DFT results

## HfMoN₂ (space group Pnnm), +1% uniaxial strain along [010], other dimensions held
PBEsol results
mean distance to the nearest neighbour: 2.226 Å
shortest distance from N to its first shell of neighbours: 2.224 Å
longest distance from N to its first shell of neighbours: 2.237 Å

## Sc2TaNbRu4Si4 (space group Pm), +3.38% shear strain between [001] and [100]
PBE results
mean distance to the nearest neighbour: 2.531 Å
shortest distance from Ta to its first shell of neighbours: 2.733 Å
longest distance from Ta to its first shell of neighbours: 3.611 Å

## MoSeTe, two-dimensional crystal, +2.4% biaxial strain in its plane
PBEsol results
mean distance to the nearest neighbour: 2.603 Å
height between the outermost atoms: 3.413 Å
shortest distance from Se to its first shell of neighbours: 2.550 Å
longest distance from Se to its first shell of neighbours: 2.550 Å

## TaNbRu₆ (space group P4/mmm), +1.6% biaxial strain in the (001) plane, other dimensions held
LDA results
mean distance to the nearest neighbour: 2.724 Å
shortest distance from Nb to its first shell of neighbours: 2.725 Å
longest distance from Nb to its first shell of neighbours: 2.746 Å

## cobaltous chloride, two-dimensional crystal, +1% uniaxial strain along a shortest lattice vector
PBE results
mean distance to the nearest neighbour: 2.434 Å
height between the outermost atoms: 2.646 Å
shortest distance from Cl to its first shell of neighbours: 2.434 Å
longest distance from Cl to its first shell of neighbours: 2.449 Å
transverse strain in the plane: -0.484 %

## InGaS₃ (space group R3c)
PBE results
remark: doubtful
mean distance to the nearest neighbour: 2.436 Å
shortest distance from S to its first shell of neighbours: 2.399 Å

## W₂MoO₉ (space group Cmmm), +3% biaxial strain in the (001) plane, other dimensions held
PBEsol results
mean distance to the nearest neighbour: 1.924 Å
shortest distance from W to its first shell of neighbours: 1.901 Å
longest distance from W to its first shell of neighbours: 1.951 Å

## In2PAs (space group P-4m2), +3% shear strain between [110] and [001]
PBEsol results
mean distance to the nearest neighbour: 2.568 Å
shortest distance from As to its first shell of neighbours: 2.611 Å
longest distance from As to its first shell of neighbours: 2.628 Å

## copper(I) gallium oxide (space group P6̄m2)
PBEsol results
remark: doubtful
mean distance to the nearest neighbour: 2.034 Å
lattice constant c: 4.215 Å

## famatinite Ga₃AlAs₄, +3% uniaxial strain along [100], other dimensions held
PBEsol results
mean distance to the nearest neighbour: 2.486 Å
shortest distance from As to its first shell of neighbours: 2.484 Å
longest distance from As to its first shell of neighbours: 2.491 Å

## Ca3PbF8 (space group P4/mmm), +1.8% shear strain between [110] and [001]
PBE results
mean distance to the nearest neighbour: 2.407 Å
shortest distance from F to its first shell of neighbours: 2.394 Å
longest distance from F to its first shell of neighbours: 2.819 Å

## LiMnAsO4 (space group I-4), +1.6% uniaxial strain along [001], other dimensions held
PBE results
mean distance to the nearest neighbour: 1.824 Å
shortest distance from O to its first shell of neighbours: 1.729 Å
longest distance from O to its first shell of neighbours: 1.729 Å

## MnMoCN (space group P-6m2), +1.12% shear strain between [0001] and [1-100]
PBEsol results
mean distance to the nearest neighbour: 2.060 Å
shortest distance from N to its first shell of neighbours: 2.073 Å
longest distance from N to its first shell of neighbours: 2.117 Å

## KI, sheet
r2SCAN results
mean distance to the nearest neighbour: 3.501 Å
height between the outermost atoms: 3.667 Å
lattice constant a: 4.947 Å
mean distance from the K site to its 5 nearest neighbours: 3.506 Å

## HfTaTi₂O₈ (space group Pmmm), +1% biaxial strain in the (001) plane, other dimensions held
r2SCAN results
mean distance to the nearest neighbour: 2.012 Å
shortest distance from Ti to its first shell of neighbours: 2.003 Å
longest distance from Ti to its first shell of neighbours: 2.069 Å

## Ga₃P₂As (space group P3m1), +3.6% shear strain between [1-100] and [0001]
PBEsol results
mean distance to the nearest neighbour: 2.364 Å
shortest distance from Ga to its first shell of neighbours: 2.352 Å
longest distance from Ga to its first shell of neighbours: 2.446 Å

## NaLiIn₂Te₂ (space group P3̄m1), on the lattice of NaLiAu2Te2
PBE results
mean distance to the nearest neighbour: 2.992 Å
mean distance from the In site to its 3 nearest neighbours: 2.934 Å

## BaCaHfZrO6 (space group F-43m), on the lattice of SrCaHfZrO6
r2SCAN results
mean distance to the nearest neighbour: 2.219 Å
mean distance from the Ba site to its 12 nearest neighbours: 2.906 Å

## LaCrGe₃ (space group P6₃/mmc), +3% biaxial strain in the (10-10) plane, other dimensions held
PBEsol results
mean distance to the nearest neighbour: 2.632 Å
shortest distance from Ge to its first shell of neighbours: 2.503 Å
longest distance from Ge to its first shell of neighbours: 2.685 Å

## KScTi₂O₆ (space group P4/mmm), on the lattice of KScHf2O6
PBE results
mean distance to the nearest neighbour: 2.170 Å
mean distance from the Ti site to its 6 nearest neighbours: 2.046 Å

## Ni₄GeSi₃ (space group Pm), +2.4% biaxial strain in the (001) plane, other dimensions held
PBEsol results
mean distance to the nearest neighbour: 2.309 Å
shortest distance from Ni to its first shell of neighbours: 2.286 Å
longest distance from Ni to its first shell of neighbours: 2.833 Å

## cadmium(II) telluride, +3% biaxial strain in the (111) plane, other dimensions held
PBEsol results
mean distance to the nearest neighbour: 2.840 Å
shortest distance from Te to its first shell of neighbours: 2.840 Å
longest distance from Te to its first shell of neighbours: 2.864 Å

## PdAu₄Cu₃Sn₄ (space group C2/m), +1.6% uniaxial strain along [010], other dimensions held
PBE results
mean distance to the nearest neighbour: 2.752 Å
shortest distance from Cu to its first shell of neighbours: 2.693 Å
longest distance from Cu to its first shell of neighbours: 2.999 Å

## cesium hexaiodoplatinate(IV) (space group Fm3̄m), +2.4% biaxial strain in the (001) plane, other dimensions held
r2SCAN results
mean distance to the nearest neighbour: 3.025 Å
shortest distance from Cs to its first shell of neighbours: 4.147 Å
longest distance from Cs to its first shell of neighbours: 4.192 Å